DFT results

At the r²SCAN level, rock-salt InN (Fm-3m) shows a rms displacement along one axis at 298 K (In) of 0.062 Å and a rms displacement along one axis at 298 K (N) of 0.074 Å.

At the r²SCAN level, K2H7P3O9 (P-1) shows a highest phonon frequency of 3080 cm-1, a highest longitudinal phonon frequency at gamma of 3080 cm-1, a mean phonon frequency of 798 cm-1, a Debye temperature of the mean phonon frequency of 1530 K, a widest phonon gap of 1111 cm-1 and a zero point energy of 148.3 meV/atom.